First-principles data

formula	space group	case	theory	result
NbWIr6	P-6m2	uniaxial strain ∥ [0001]: +2%, transverse dimensions constant	CHGNet 0.3.0 (machine-learned potential)	total energy per atom referenced to zero strain 6.791 meV per atom; uniaxial stress σ (positive in tension) 7.067 GPa
ordered InTe0.5S0.5	Fmmm	+0.8% biaxial strain parallel to (001)	DFT-r2SCAN	total energy per atom referenced to zero strain 0.619 meV per atom; average in-plane stress (tensile positive) 0.439 GPa